Computed values

| Formula | Case | Functional | Mo-F separation at the saddle point (bond formed in the reaction) [angstrom] | Length of the shortest of 3 scissile Mo-F bonds in the transition-state geometry [angstrom] | Mo–F separation at the saddle point (longest of 3 bonds broken in the reaction) [angstrom] | Lower bound on ν‡, the imaginary frequency at the saddle point [cm-1] |
|---|---|---|---|---|---|---|
| Mo(110) with 0.9×10¹⁴ F/cm² on its terrace | etch step *Mo + *F → MoF(g) (the Mo is an adatom, and takes F from the terrace), 1.12 nm² slab cell | r2SCAN+rVV10 | 2.80 | 3.04 | 5.39 | 138 |